Relaxed structures from a DFT study of these cases:
- a Si dangling bond (backed by three N) with Sb in place of the Si near the interface of Si3N4 on the polar faces of GaN
- a Si dangling bond (backed by three N) near the interface of Si3N4 on the polar faces of GaN

They can include metastable forms and reference structures, such as a clean host or a free molecule. Learned potentials proposed many of the starting structures, and made any amorphous part.

A periodic cell (Ga75H20N146SbSi49, charge -1, net moment 1 μB), relaxed in r2SCAN:
291
Lattice="11.4786 0 0 -0.4415 11.4701 0 -0.2932 -0.2245 23.9293" pbc="T T T"
H 7.237 10.32 0.027
N 10.167 1.236 0.434
N 0.052 6.641 0.541
N 9.184 4.421 0.672
N 1.691 0.441 0.847
N 6.99 1.983 0.783
N 3.832 2.725 0.823
N 0.767 3.58 0.837
N 2.173 8.873 0.843
N 10.543 9.646 0.785
N 4.302 11.109 0.782
N 6.103 5.035 0.865
N 3.081 5.802 0.865
N 8.308 7.373 0.93
N 5.261 8.103 0.937
N 7.418 10.421 1.015
Ga 8.734 2.516 1.248
Ga 9.236 10.986 1.322
Ga 0.405 1.689 1.363
Ga 5.695 3.207 1.38
Ga 10.95 4.887 1.423
Ga 1.793 7.044 1.376
Ga 10.144 7.849 1.353
Ga 0.842 10.195 1.398
Ga 6.53 0.297 1.455
Ga 3.374 0.918 1.468
Ga 2.59 4.107 1.464
Ga 7.847 5.572 1.472
Ga 4.744 6.294 1.523
Ga 3.915 9.366 1.517
Ga 7.005 8.633 1.577
N 0.358 1.754 3.337
N 8.796 2.52 3.266
N 10.971 4.845 3.342
N 10.11 7.861 3.314
N 9.223 10.951 3.299
N 6.534 0.212 3.405
N 3.475 0.965 3.412
N 5.653 3.273 3.362
N 2.573 4.021 3.407
N 7.884 5.567 3.394
N 1.697 7.103 3.358
N 3.909 9.385 3.431
N 0.817 10.136 3.369
N 4.805 6.341 3.456
N 7.005 8.629 3.477
Ga 1.682 0.464 3.996
Ga 10.091 1.253 3.992
Ga 7.012 2.015 3.962
Ga 3.906 2.753 4.032
Ga 0.806 3.521 4.001
Ga 9.215 4.279 3.99
Ga 6.11 5.036 4.03
Ga 3.013 5.818 4.018
Ga -0.051 6.614 4.021
Ga 8.357 7.35 4.029
Ga 2.122 8.876 4.035
Ga 10.532 9.66 3.984
Ga 7.46 10.446 4.016
Ga 5.232 8.113 4.088
Ga 4.346 11.179 4.069
N 7.009 2 5.935
N 9.22 4.285 5.942
N 10.533 9.659 5.944
N 1.691 0.469 5.967
N 10.096 1.236 5.958
N 3.904 2.757 5.984
N 0.814 3.521 5.959
N 6.12 5.043 5.973
N 3.02 5.815 5.973
N -0.063 6.593 5.968
N 8.346 7.357 5.968
N 5.231 8.114 6.016
N 2.133 8.887 5.982
N 7.457 10.428 5.967
N 4.345 11.174 6.01
Ga 6.564 0.223 6.607
Ga 3.447 0.98 6.629
Ga 0.381 1.742 6.629
Ga 8.766 2.503 6.59
Ga 5.677 3.254 6.6
Ga 2.577 4.031 6.613
Ga 10.983 4.799 6.597
Ga 7.89 5.564 6.571
Ga 4.788 6.311 6.608
Ga 1.71 7.099 6.608
Ga 10.107 7.889 6.608
Ga 7.011 8.639 6.589
Ga 3.895 9.387 6.626
Ga 0.811 10.165 6.631
Ga 9.22 10.925 6.615
N 8.762 2.506 8.546
N 7.884 5.575 8.51
N 1.719 7.1 8.548
N 7.002 8.637 8.532
N 6.551 0.204 8.57
N 3.448 0.978 8.588
N 0.393 1.737 8.606
N 5.67 3.247 8.553
N 2.58 4.027 8.572
N 10.996 4.8 8.552
N 4.791 6.3 8.557
N 10.113 7.914 8.559
N 3.894 9.368 8.565
N 0.822 10.162 8.606
N 9.219 10.919 8.576
Ga 9.209 4.309 9.132
Ga -0.052 6.611 9.145
Ga 8.34 7.363 9.128
Ga 5.239 8.094 9.146
Ga 10.09 1.236 9.2
Ga 6.997 1.987 9.194
Ga 3.902 2.76 9.223
Ga 0.834 3.522 9.248
Ga 6.133 5.028 9.16
Ga 3.016 5.81 9.202
Ga 2.136 8.87 9.232
Ga 7.45 10.407 9.192
Ga 4.322 11.153 9.181
Ga 1.711 0.456 9.296
Ga 10.55 9.688 9.29
N 8.351 7.382 11.046
N 10.069 1.247 11.142
N 9.201 4.345 11.059
N 6.147 4.994 11.111
N 3.009 5.808 11.149
N -0.056 6.64 11.067
N 5.252 8.056 11.085
N 4.281 11.101 11.121
N 6.998 1.963 11.165
N 3.904 2.765 11.183
N 0.831 3.533 11.249
N 2.152 8.837 11.19
N 7.439 10.397 11.16
N 1.732 0.441 11.297
N 10.563 9.749 11.327
Ga 6.487 0.154 11.714
Ga 8.778 2.568 11.7
Ga 10.963 4.873 11.653
Ga 7.875 5.628 11.718
Ga 4.801 6.259 11.701
Ga 10.097 7.906 11.736
Ga 7.005 8.594 11.707
Ga 5.68 3.229 11.779
Ga 1.678 7.055 11.818
Ga 3.937 9.289 11.756
Ga 3.51 0.976 11.86
Ga 0.351 1.72 11.862
Ga 2.604 4.059 11.92
Ga 9.135 11.002 11.873
Ga 0.933 10.108 12.016
H 0.187 1.538 13.399
N 6.099 -0.051 13.54
H 3.905 1.166 13.475
N 8.942 2.949 13.555
N 10.791 5.197 13.589
N 8.081 5.774 13.639
N 5.011 6.102 13.598
N 10 7.817 13.637
N 6.987 8.279 13.599
N 1.404 7.115 13.745
N 2.954 4.268 13.795
N 4.061 8.672 13.753
N 9.015 -0.007 13.944
N 5.582 3.142 13.855
H -0.015 4.531 14
N 1.579 9.802 13.965
H 6.552 3.375 14.095
Si 9.148 4.569 14.083
H 4.264 9.611 14.131
Si 8.403 7.415 14.152
Si 5.499 7.605 14.193
Si 4.563 4.642 14.34
Si -0.217 6.83 14.265
H 0.443 2.65 14.432
Si 5.536 1.296 14.525
Si 2.387 8.322 14.483
H 9.315 10.963 14.484
Si 6.948 11.167 14.621
Si 8.811 1.706 14.708
N 0.552 3.383 15.141
Si 0.89 10.578 15.247
N 7.222 1.365 15.255
Si 2.175 3.888 15.255
N 1.507 0.788 15.481
N 10.665 10.621 15.671
N 3.364 2.717 15.836
N 9.207 4.32 15.751
N 4.633 0.423 15.894
N 10.084 1.823 15.905
N 5.695 7.633 15.906
N 8.469 7.845 15.863
N 6.587 10.161 15.931
N -0.384 6.774 16.017
N 4.713 4.816 16.072
Si 10.615 3.443 16.16
N 2.798 8.019 16.173
Si -0.115 0.786 16.264
Si 3.007 1.152 16.258
H 9.057 5.11 16.365
N 1.957 5.233 16.392
Si 7.037 8.576 16.443
Si 9.807 7.567 16.899
Si 4.373 7.912 16.893
N 1.285 10.015 16.893
Si 5.262 10.848 16.913
H 6.436 2.039 17.046
Si 4.55 3.32 16.951
Si 0.507 5.734 17.147
Si 3.455 5.369 17.186
Si -0.368 10.181 17.291
N 4.243 9.555 17.525
N 11.087 4.186 17.601
Si 2.509 9.153 17.597
N 5.703 2.345 17.692
H 6.807 6.036 17.844
N 2.55 1.331 17.894
N 10.304 8.898 17.938
N -0.153 0.297 17.991
N 9.403 6.415 18.091
N 4.07 6.672 18.087
N 6.813 0.103 18.178
N 3.518 3.98 18.188
N 7.081 8.752 18.156
H 1.981 0.604 18.302
H 8.77 2.116 18.584
N 0.611 6.725 18.585
Si 7.929 5.968 18.793
Si 2.707 2.69 18.909
Si 7.348 10.352 18.883
Si 10.069 3.865 19.027
Si 5.826 1.261 19.144
N 9.644 2.184 19.101
N 8.362 4.387 19.277
N 2.108 8.835 19.334
Si 10.355 0.664 19.408
Si 10.577 6.482 19.374
N 8.967 10.655 19.492
Si 10.103 9.279 19.637
Si 6.513 8.103 19.72
Si 4.269 6.259 19.797
Si 1.608 7.255 19.936
N 4.962 -0.158 19.953
N 3.959 2.172 19.96
N 1.394 3.009 19.996
N 10.947 4.937 20.066
N 5.433 4.877 20.194
N 2.574 5.85 20.265
N 7.511 6.839 20.251
N 9.911 7.751 20.312
N 4.901 7.888 20.269
N 6.643 9.726 20.327
N 6.424 2.422 20.367
Si 7.186 3.943 20.42
N 2.137 0.302 20.5
Si 1.154 4.635 20.617
N -0.035 9.876 20.592
Si 1.712 10.042 20.586
Si 4.908 3.306 20.731
Si 3.778 0.677 20.784
Si 4.777 9.698 20.814
N 10.98 0.927 21.111
Si 1.122 1.573 21.054
H -0.394 10.691 21.104
Si 8.716 7.357 21.474
H 0.17 8.213 21.512
N 0.72 7.355 21.551
N 3.123 9.851 21.691
Si 7.26 10.076 21.924
N 7.448 4.292 22.09
N 8.364 0.267 22.15
N 4.334 3.625 22.301
N 0.794 4.815 22.322
N 8.211 8.728 22.319
N 9.581 6.029 22.362
N 5.523 10.12 22.412
H 7.568 0.808 22.512
N 4.068 0.929 22.454
Si 9.808 1.247 22.505
N 10.136 3.025 22.516
N 1.632 2.249 22.552
Sb 5.603 5.231 22.741
Si -0.136 6.233 22.658
Si 8.996 4.395 22.824
Si 3.376 2.379 23.04
Si 0.374 3.34 23.047
Si 4.045 10.817 22.966
H 10.188 9.408 23.692
H 4.989 7.927 23.846
H 1.943 8.652 23.75
H 7.968 7.321 23.85

A periodic cell (Ga75H20N146SbSi49), relaxed in r2SCAN:
291
Lattice="11.4786 0 0 -0.4415 11.4701 0 -0.2932 -0.2245 23.9293" pbc="T T T"
H 7.236 10.321 0.031
N 10.163 1.24 0.445
N 0.048 6.639 0.551
N 9.186 4.421 0.68
N 6.991 1.984 0.794
N 3.833 2.725 0.827
N 0.767 3.58 0.842
N 2.171 8.873 0.846
N 10.542 9.647 0.789
N 4.302 11.11 0.785
N 1.69 0.443 0.856
N 6.102 5.037 0.866
N 3.079 5.803 0.874
N 8.309 7.372 0.935
N 5.26 8.104 0.939
N 7.417 10.422 1.018
Ga 8.735 2.518 1.246
Ga 9.233 10.985 1.321
Ga 0.405 1.691 1.364
Ga 5.695 3.211 1.377
Ga 10.952 4.886 1.423
Ga 1.791 7.044 1.378
Ga 10.141 7.85 1.353
Ga 0.842 10.195 1.398
Ga 6.529 0.297 1.453
Ga 3.375 0.919 1.466
Ga 2.591 4.106 1.464
Ga 7.844 5.571 1.472
Ga 4.745 6.294 1.52
Ga 3.914 9.366 1.516
Ga 7.005 8.633 1.576
N 0.356 1.754 3.341
N 8.797 2.519 3.268
N 10.97 4.845 3.343
N 10.109 7.86 3.316
N 9.222 10.95 3.301
N 6.533 0.211 3.406
N 3.474 0.964 3.413
N 5.653 3.273 3.364
N 2.573 4.02 3.409
N 7.884 5.565 3.396
N 1.695 7.103 3.362
N 3.908 9.385 3.432
N 0.815 10.135 3.37
N 4.805 6.341 3.455
N 7.005 8.627 3.478
Ga 1.682 0.464 3.993
Ga 10.091 1.251 3.992
Ga 7.01 2.014 3.956
Ga 3.906 2.752 4.03
Ga 0.806 3.521 3.999
Ga 9.214 4.279 3.988
Ga 6.108 5.036 4.027
Ga 3.013 5.818 4.014
Ga -0.052 6.614 4.022
Ga 8.355 7.348 4.027
Ga 2.121 8.876 4.034
Ga 10.531 9.659 3.981
Ga 7.458 10.444 4.013
Ga 5.231 8.112 4.086
Ga 4.345 11.178 4.067
N 7.008 1.998 5.931
N 9.218 4.284 5.939
N 10.529 9.658 5.941
N 1.688 0.468 5.965
N 10.094 1.234 5.957
N 3.902 2.755 5.982
N 0.81 3.52 5.956
N 6.117 5.042 5.97
N 3.017 5.814 5.969
N -0.066 6.593 5.968
N 8.345 7.356 5.967
N 5.229 8.112 6.013
N 2.13 8.886 5.98
N 7.455 10.427 5.964
N 4.344 11.173 6.008
Ga 6.561 0.222 6.603
Ga 3.446 0.978 6.625
Ga 0.379 1.742 6.625
Ga 8.763 2.502 6.587
Ga 5.675 3.253 6.595
Ga 2.576 4.03 6.609
Ga 10.981 4.797 6.594
Ga 7.887 5.562 6.568
Ga 4.786 6.309 6.605
Ga 1.709 7.097 6.605
Ga 10.104 7.888 6.607
Ga 7.008 8.638 6.587
Ga 3.893 9.385 6.623
Ga 0.808 10.163 6.626
Ga 9.217 10.922 6.613
N 8.76 2.503 8.54
N 5.668 3.243 8.546
N 10.994 4.797 8.546
N 7.882 5.573 8.505
N 1.717 7.097 8.543
N 7 8.635 8.528
N 6.549 0.202 8.564
N 3.446 0.974 8.58
N 0.39 1.735 8.599
N 2.577 4.024 8.565
N 4.79 6.296 8.552
N 10.111 7.912 8.556
N 3.892 9.365 8.559
N 0.817 10.157 8.597
N 9.216 10.916 8.573
Ga 9.206 4.307 9.129
Ga -0.054 6.607 9.143
Ga 8.337 7.361 9.125
Ga 5.236 8.09 9.143
Ga 10.087 1.234 9.196
Ga 6.995 1.985 9.19
Ga 3.899 2.757 9.219
Ga 0.833 3.52 9.244
Ga 6.131 5.023 9.157
Ga 3.014 5.807 9.2
Ga 2.134 8.867 9.227
Ga 7.446 10.405 9.191
Ga 4.319 11.15 9.179
Ga 1.708 0.45 9.286
Ga 10.547 9.687 9.288
N 8.347 7.379 11.04
N 10.065 1.245 11.135
N 9.199 4.343 11.053
N 6.144 4.988 11.108
N 3.006 5.805 11.144
N -0.059 6.638 11.061
N 5.248 8.052 11.079
N 4.278 11.098 11.114
N 6.995 1.962 11.157
N 3.898 2.76 11.172
N 0.828 3.53 11.241
N 2.147 8.835 11.182
N 7.432 10.397 11.157
N 1.72 0.432 11.27
N 10.556 9.746 11.32
Ga 6.479 0.157 11.714
Ga 8.775 2.566 11.696
Ga 10.961 4.87 11.652
Ga 7.872 5.625 11.717
Ga 4.799 6.255 11.7
Ga 10.093 7.901 11.735
Ga 7.001 8.59 11.704
Ga 5.671 3.22 11.773
Ga 1.676 7.052 11.815
Ga 3.934 9.286 11.751
Ga 3.493 0.968 11.865
Ga 0.351 1.713 11.853
Ga 2.605 4.055 11.918
Ga 9.129 11.003 11.869
Ga 0.931 10.106 12.009
H 3.777 1.122 13.446
H 0.2 1.515 13.389
N 6.104 -0.019 13.544
N 8.946 2.947 13.549
N 10.793 5.196 13.584
N 8.081 5.772 13.634
N 5.016 6.1 13.594
N 9.999 7.816 13.633
N 6.988 8.28 13.593
N 1.403 7.115 13.738
N 4.061 8.675 13.743
N 2.956 4.27 13.79
N 9.027 -0.015 13.928
N 5.583 3.128 13.859
H -0.014 4.53 13.998
N 1.57 9.802 13.952
H 6.555 3.376 14.082
Si 9.15 4.568 14.08
H 4.263 9.612 14.127
Si 8.402 7.414 14.15
Si 5.499 7.605 14.19
Si 4.562 4.644 14.342
Si -0.217 6.829 14.263
H 0.451 2.648 14.435
Si 2.385 8.324 14.476
H 9.325 10.957 14.477
Si 5.596 1.315 14.567
Si 6.961 11.16 14.615
Si 8.834 1.704 14.704
N 0.556 3.387 15.136
Si 0.89 10.581 15.242
N 7.256 1.361 15.271
Si 2.178 3.893 15.254
N 1.514 0.789 15.482
N 9.21 4.318 15.747
N 10.666 10.626 15.667
N 3.369 2.725 15.836
N 4.652 0.442 15.894
N 10.098 1.824 15.901
N 5.695 7.636 15.901
N 8.469 7.843 15.86
N 6.593 10.162 15.927
N -0.384 6.774 16.014
N 4.715 4.822 16.072
Si 10.622 3.446 16.16
N 2.799 8.023 16.165
Si -0.105 0.787 16.269
Si 3.015 1.16 16.254
H 9.053 5.104 16.363
N 1.958 5.237 16.389
Si 7.039 8.575 16.444
Si 9.807 7.565 16.898
Si 4.373 7.916 16.889
N 1.284 10.012 16.886
Si 5.269 10.851 16.914
Si 4.552 3.327 16.956
H 6.454 2.061 17.067
Si 0.509 5.737 17.146
Si 3.454 5.374 17.187
Si -0.369 10.179 17.288
N 4.242 9.561 17.517
N 11.091 4.187 17.602
Si 2.509 9.156 17.594
N 5.709 2.357 17.7
H 6.806 6.035 17.849
N 2.559 1.332 17.893
N 10.303 8.898 17.935
N -0.149 0.295 17.993
N 9.403 6.414 18.091
N 4.068 6.679 18.086
N 6.814 0.105 18.18
N 3.519 3.985 18.191
N 7.08 8.754 18.156
H 1.994 0.602 18.299
H 8.774 2.115 18.589
N 0.612 6.728 18.586
Si 7.93 5.967 18.796
Si 2.71 2.691 18.91
Si 7.349 10.354 18.885
Si 10.074 3.864 19.029
Si 5.824 1.263 19.149
N 9.65 2.184 19.104
N 8.366 4.387 19.282
N 2.109 8.838 19.333
Si 10.358 0.662 19.41
Si 10.577 6.482 19.374
N 8.97 10.655 19.494
Si 10.106 9.279 19.636
Si 6.514 8.104 19.72
Si 4.267 6.263 19.796
Si 1.607 7.258 19.937
N 4.964 -0.159 19.957
N 3.966 2.172 19.959
N 1.4 3.01 20.002
N 10.95 4.938 20.068
N 5.433 4.881 20.205
N 2.574 5.853 20.268
N 7.513 6.84 20.254
N 9.914 7.751 20.313
N 4.901 7.891 20.27
N 6.645 9.727 20.329
N 6.427 2.421 20.375
Si 7.192 3.94 20.425
N 2.138 0.304 20.503
Si 1.158 4.637 20.619
N -0.034 9.876 20.592
Si 1.713 10.044 20.587
Si 4.91 3.306 20.735
Si 3.78 0.677 20.786
Si 4.778 9.698 20.816
N 10.981 0.928 21.12
Si 1.125 1.573 21.058
H -0.395 10.688 21.109
Si 8.717 7.359 21.474
H 0.169 8.215 21.517
N 0.72 7.358 21.559
N 3.124 9.851 21.695
Si 7.262 10.075 21.926
N 7.45 4.292 22.097
N 8.367 0.267 22.157
N 4.335 3.626 22.305
N 0.796 4.817 22.327
N 8.215 8.728 22.326
N 9.582 6.03 22.369
N 5.525 10.119 22.418
H 7.567 0.808 22.507
N 4.069 0.93 22.457
Si 9.805 1.251 22.503
N 10.136 3.026 22.524
N 1.633 2.248 22.56
Sb 5.605 5.234 22.733
Si -0.136 6.233 22.659
Si 8.997 4.397 22.828
Si 3.378 2.38 23.042
Si 0.377 3.341 23.05
Si 4.047 10.817 22.965
H 10.182 9.406 23.697
H 4.99 7.929 23.848
H 1.941 8.65 23.754
H 7.969 7.321 23.855

A periodic cell (Ga75H20N146SbSi49), relaxed in HSE06:
291
Lattice="11.4786 0 0 -0.4415 11.4701 0 -0.2932 -0.2245 23.9293" pbc="T T T"
H 7.24 10.319 0.033
N 10.165 1.24 0.446
N 0.045 6.639 0.545
N 9.186 4.421 0.677
N 6.994 1.983 0.816
N 3.836 2.725 0.825
N 0.768 3.58 0.839
N 10.543 9.647 0.799
N 4.305 11.106 0.78
N 1.691 0.442 0.876
N 6.104 5.036 0.864
N 3.078 5.802 0.892
N 8.311 7.373 0.937
N 5.263 8.101 0.946
N 2.171 8.873 0.853
N 7.419 10.419 1.019
Ga 8.738 2.518 1.249
Ga 9.234 10.985 1.326
Ga 0.407 1.694 1.366
Ga 5.695 3.212 1.383
Ga 10.954 4.886 1.418
Ga 1.789 7.044 1.379
Ga 10.142 7.849 1.358
Ga 0.843 10.194 1.408
Ga 6.531 0.292 1.457
Ga 3.381 0.918 1.465
Ga 2.591 4.103 1.466
Ga 7.846 5.572 1.471
Ga 4.748 6.293 1.525
Ga 3.916 9.365 1.518
Ga 7.007 8.632 1.581
N 0.356 1.755 3.343
N 8.8 2.519 3.272
N 10.971 4.845 3.34
N 10.11 7.858 3.321
N 9.222 10.95 3.306
N 6.535 0.208 3.409
N 3.478 0.963 3.413
N 5.653 3.273 3.369
N 2.573 4.017 3.411
N 7.885 5.564 3.397
N 1.694 7.102 3.365
N 3.91 9.383 3.434
N 0.816 10.134 3.379
N 4.807 6.34 3.46
N 7.007 8.626 3.483
Ga 1.684 0.465 3.991
Ga 10.092 1.251 3.996
Ga 7.011 2.012 3.955
Ga 3.907 2.75 4.032
Ga 0.805 3.521 4
Ga 9.216 4.279 3.989
Ga 6.11 5.035 4.03
Ga 3.014 5.816 4.013
Ga -0.052 6.612 4.024
Ga 8.356 7.346 4.03
Ga 2.123 8.874 4.037
Ga 10.531 9.658 3.986
Ga 7.459 10.443 4.018
Ga 5.233 8.111 4.089
Ga 4.346 11.176 4.07
N 7.009 1.996 5.932
N 9.219 4.283 5.94
N 10.529 9.656 5.945
N 1.689 0.467 5.965
N 10.094 1.232 5.96
N 3.903 2.753 5.984
N 0.811 3.519 5.957
N 6.119 5.04 5.974
N 3.018 5.813 5.97
N -0.066 6.591 5.97
N 8.345 7.354 5.97
N 5.23 8.11 6.016
N 2.131 8.883 5.983
N 7.456 10.424 5.969
N 4.345 11.171 6.011
Ga 6.562 0.22 6.605
Ga 3.447 0.976 6.627
Ga 0.381 1.74 6.625
Ga 8.764 2.501 6.588
Ga 5.676 3.251 6.596
Ga 2.577 4.029 6.609
Ga 10.982 4.796 6.596
Ga 7.888 5.56 6.571
Ga 4.787 6.307 6.606
Ga 1.71 7.095 6.606
Ga 10.105 7.886 6.61
Ga 7.009 8.636 6.59
Ga 3.895 9.383 6.625
Ga 0.809 10.161 6.626
Ga 9.218 10.921 6.616
N 8.76 2.502 8.541
N 5.669 3.241 8.548
N 10.994 4.795 8.548
N 7.883 5.57 8.508
N 1.716 7.094 8.545
N 7 8.633 8.532
N 6.55 0.199 8.566
N 3.447 0.971 8.582
N 0.39 1.733 8.598
N 2.578 4.022 8.565
N 4.79 6.293 8.554
N 10.111 7.909 8.559
N 3.893 9.363 8.562
N 0.817 10.154 8.597
N 9.216 10.914 8.576
Ga 9.207 4.304 9.131
Ga -0.054 6.605 9.145
Ga 8.336 7.358 9.128
Ga 5.236 8.087 9.146
Ga 10.088 1.233 9.195
Ga 6.995 1.984 9.191
Ga 3.9 2.754 9.218
Ga 0.834 3.518 9.243
Ga 6.13 5.021 9.159
Ga 3.015 5.805 9.201
Ga 2.134 8.864 9.227
Ga 7.445 10.403 9.194
Ga 4.321 11.147 9.181
Ga 1.708 0.447 9.284
Ga 10.547 9.684 9.289
N 8.346 7.376 11.043
N 10.064 1.243 11.135
N 9.2 4.34 11.055
N 6.144 4.983 11.11
N 3.007 5.804 11.146
N -0.06 6.635 11.064
N 5.248 8.047 11.083
N 4.281 11.092 11.117
N 6.995 1.961 11.158
N 3.898 2.757 11.172
N 0.83 3.529 11.238
N 2.147 8.832 11.182
N 7.431 10.394 11.163
N 1.719 0.427 11.264
N 10.554 9.742 11.322
Ga 6.479 0.157 11.719
Ga 8.775 2.563 11.697
Ga 10.961 4.867 11.653
Ga 7.873 5.621 11.718
Ga 4.8 6.25 11.704
Ga 10.091 7.896 11.738
Ga 7.001 8.586 11.708
Ga 0.353 1.712 11.845
Ga 5.669 3.216 11.774
Ga 1.675 7.051 11.817
Ga 3.933 9.28 11.75
Ga 3.492 0.963 11.861
Ga 2.607 4.053 11.918
Ga 9.129 11.002 11.866
Ga 0.93 10.104 12.006
H 3.753 1.113 13.446
H 0.205 1.516 13.386
N 8.947 2.944 13.55
N 6.11 0.001 13.552
N 10.797 5.191 13.586
N 8.085 5.764 13.635
N 5.019 6.088 13.598
N 9.994 7.807 13.635
N 6.985 8.269 13.598
N 1.397 7.119 13.739
N 4.057 8.666 13.743
N 2.954 4.271 13.794
N 9.027 -0.009 13.936
N 5.581 3.121 13.87
H -0.015 4.527 14.005
N 1.567 9.8 13.954
H 6.55 3.374 14.089
Si 9.157 4.564 14.079
H 4.262 9.598 14.13
Si 8.399 7.404 14.154
Si 5.496 7.596 14.191
Si 4.556 4.636 14.35
Si -0.221 6.825 14.264
H 0.46 2.645 14.448
Si 2.381 8.324 14.478
H 9.324 10.967 14.484
Si 5.609 1.327 14.582
Si 6.963 11.171 14.622
Si 8.842 1.708 14.709
N 0.562 3.387 15.143
Si 0.895 10.581 15.246
N 7.264 1.365 15.284
Si 2.181 3.9 15.261
N 1.521 0.788 15.489
N 9.215 4.313 15.744
N 10.673 10.632 15.669
N 3.371 2.731 15.837
N 4.658 0.455 15.896
N 10.109 1.826 15.901
N 5.693 7.636 15.902
N 8.466 7.838 15.862
N 6.592 10.165 15.927
N -0.39 6.77 16.013
N 4.705 4.823 16.079
Si 10.626 3.447 16.16
N 2.799 8.024 16.167
Si -0.095 0.789 16.271
Si 3.02 1.166 16.257
H 9.055 5.095 16.361
N 1.953 5.238 16.398
Si 7.036 8.577 16.439
Si 9.806 7.563 16.898
Si 4.374 7.92 16.889
N 1.284 10.012 16.886
Si 5.271 10.856 16.915
Si 4.546 3.329 16.962
H 6.442 2.051 17.069
Si 0.498 5.737 17.149
Si 3.448 5.376 17.192
Si -0.367 10.181 17.288
N 4.24 9.565 17.508
N 11.085 4.195 17.602
Si 2.51 9.154 17.59
N 5.699 2.351 17.701
N 2.555 1.342 17.891
H 6.808 6.047 17.853
N 10.301 8.898 17.93
N -0.145 0.295 17.993
N 9.407 6.413 18.093
N 4.066 6.683 18.087
N 6.805 0.108 18.18
N 3.52 3.989 18.199
N 7.076 8.758 18.153
H 1.984 0.614 18.292
H 8.769 2.124 18.619
N 0.61 6.731 18.584
Si 7.934 5.973 18.799
Si 2.714 2.691 18.916
Si 7.345 10.358 18.88
Si 10.073 3.873 19.028
N 9.66 2.192 19.103
Si 5.813 1.269 19.151
N 8.367 4.393 19.286
N 2.113 8.836 19.328
Si 10.361 0.665 19.409
Si 10.579 6.488 19.377
N 8.968 10.659 19.486
Si 10.103 9.284 19.626
Si 6.514 8.107 19.716
Si 4.268 6.266 19.795
Si 1.606 7.258 19.93
N 4.968 -0.156 19.957
N 3.972 2.165 19.957
N 1.405 3.015 20.006
N 10.955 4.943 20.067
N 5.435 4.883 20.209
N 2.573 5.857 20.265
N 7.511 6.843 20.253
N 9.909 7.758 20.311
N 4.903 7.895 20.266
N 6.646 9.728 20.325
N 6.426 2.434 20.368
Si 7.18 3.959 20.422
N 2.137 0.307 20.498
Si 1.159 4.644 20.618
N -0.031 9.88 20.575
Si 1.715 10.046 20.573
Si 4.911 3.305 20.733
Si 3.779 0.669 20.789
Si 4.781 9.704 20.81
N 10.984 0.929 21.122
Si 1.128 1.578 21.056
H -0.389 10.691 21.092
N 0.71 7.353 21.541
Si 8.713 7.361 21.47
H 0.153 8.205 21.489
N 3.129 9.867 21.681
Si 7.265 10.073 21.921
N 7.444 4.3 22.097
N 8.376 0.26 22.162
N 4.34 3.624 22.304
N 0.793 4.817 22.324
N 8.207 8.723 22.326
N 9.578 6.03 22.363
N 5.528 10.122 22.409
H 7.573 0.805 22.492
N 4.067 0.93 22.458
Si 9.811 1.249 22.508
N 10.135 3.024 22.527
N 1.634 2.251 22.559
Si -0.143 6.23 22.649
Sb 5.605 5.219 22.737
Si 8.996 4.397 22.826
Si 3.378 2.381 23.039
Si 0.375 3.341 23.047
Si 4.051 10.819 22.959
H 10.185 9.407 23.709
H 1.939 8.655 23.763
H 7.975 7.325 23.859
H 4.994 7.92 23.857
